At the DD-RSH-CAM level, In4 O8 Sn1 in C2/m shows a computed lowest direct band-gap energy E_dir of 4.141 eV. At the LDA level, dicalcium cuprate in Immm (in the Sr2CuO3 lattice) shows an average DOS within approximately ±0.2 eV of the Fermi level of 0.124 states/eV per atom. According to LDA, rutile germania in P42/mnm (uniaxially strained by -2% along [110]) (remark: without LO-TO splitting) has an ω_max(Γ) of 868 1/cm. Experiment gives unstrained GeO2 (rutile, P42/mnm) a highest zone-centre phonon of 870 cm⁻¹ (single crystal, B2g, Raman). At the r2SCAN level, Ag1 Br8 Cu1 Ga2 in C2 (at 3 GPa) shows a static k value of 5.5. According to r2SCAN, As1 B5 N2 P2 in I-4m2 (at 7.5 GPa) (remark: without LO-TO splitting) has an ω_max(Γ) of 969 1/cm. According to HSE06, SrAuSn in P63/mmc has an average DOS within approximately ±0.2 eV of the Fermi level of 0.750 states/eV per atom. At the LDA level, selenium hexafluoride in Im-3m (at 8 GPa) (remark: without LO-TO splitting) shows an ω_max(Γ) of 769 1/cm. According to r2SCAN, ordered GaP0.6Sb0.4 in I-4m2 (in the In5P3Sb2 lattice) has an average nearest-neighbour interatomic distance of 2.653 Å and an average Ga-site bond length (4 nearest neighbors) of 2.672 Å. At the HSEsol+SOC level, ZrAuInSn in Pmmm shows an average DOS within approximately ±0.2 eV of the Fermi level of 0.361 states/eV per atom and a ⟨v_F⟩ of 6.568 10⁵ m/s. At the HISS level, Fr2 I6 Mn1 in Fm-3m shows a computed bandgap of 0.35 eV. At the HSE06 level, As1 Bi1 Lu4 P1 Sb1 in P2/m shows an elastic-constant Debye temperature T_D of 260.9 K. According to r2SCAN, Ge1 Ir1 Si1 Ti1 in Cmmm has an average DOS within approximately ±0.2 eV of the Fermi level of 0.664 states/eV per atom.